Calculated properties

Compound & Space group & Method & Incompressibility [GPa] \\
\hline
cubic Y$_8$CuSe$_7$ & Fm-3m, cubic & DFT (r2SCAN) & 74 \\